With DFT (r2SCAN), we obtain for a Ga atom (bonded to 4 O; to 5 O without the defect; 2.70 Å from the defect) at an O vacancy (charge +2; the missing O was bonded to 1 In, 1 Ga and 2 Zn; nearest metals Zn at 1.8 Å, Zn at 1.8 Å, Ga at 2.7 Å, In at 3.0 Å and Zn at 3.0 Å) in amorphous InGaZnO4 (cooled at 3 K/ps) (remark: such values missed their lab check; a learned potential made the glass; includes a lasting rearrangement of the glass) a ⁷¹Ga C_Q of 16.1 MHz and an asymmetry parameter η of the electric field gradient tensor of 0.35.
With HSE06 on r2SCAN geometries, we obtain for a Ga atom (bonded to 6 O; to 5 O without the defect; 3.84 Å from the defect) at an O vacancy holding one H (charge -1; as H on metal; the missing O was bonded to 3 Ga; nearest metals Ga at 1.7 Å, Ga at 1.9 Å, Ga at 2.2 Å, Ga at 2.7 Å and Ga at 3.2 Å) in Ga₂O₃ in the amorphous state (remark: such values missed their lab check; a learned potential made the glass; metals trap two of the electrons, and in HSE06 such forms are almost never as stable as charge +1) a ⁷¹Ga C_Q of 29.5 MHz.